r2SCAN ΔSCF run on CdTe, pair made of a tellurium-site vacancy and an interstitial hydrogen atom, charge +1, atom: Cd with 1 H at 1.95 Å and 3 Te at 2.84 to 2.96 Å, 1.9 Å from the defect (remark: such values missed their lab check, which had only other elements) finished: Cd 3d core-level shift relative to the perfect crystal = 0.40 eV, initial-state contribution to the Cd 3d core-level shift relative to the perfect crystal = 0.37 eV, screening contribution to the Cd 3d binding-energy shift with respect to the pristine crystal = 0.03 eV